Simulation summary

Crystal  Space group  Case  Theory  Remark  Thermopower S with 1e+18 carriers/cm³ at 900 K [μV K⁻¹]  Thermopower S with 1e+19 carriers/cm³ at 900 K [μV K⁻¹]  Thermopower S with 1e+20 carriers/cm³ at 900 K [μV K⁻¹]
rhombohedral CdInSbSe  R3m, No. 160  hole transport  r²SCAN with spin–orbit coupling  The undoped crystal's own electrons and holes change the coefficient by 10 μV/K or more up to 10¹⁸ per cm³ at 300 K, up to 10¹⁹ at 600 K and up to 10²⁰ at 900 K, and the second set's often at heavier doping and lower temperature too. Those values, of which some even have their sign reversed, hang on the gap, and on giving electrons and holes the same relaxation time. r2SCAN usually makes a gap too narrow. HSE06 gives these bands a gap of 0.18 eV  -17  59  146
trigonal Ba$_{3}$SrGe$_{2}$O$_{8}$  P$\bar{3}$m1, No. 164  n-type conduction  r²SCAN with spin–orbit coupling  -  -522  -325  -147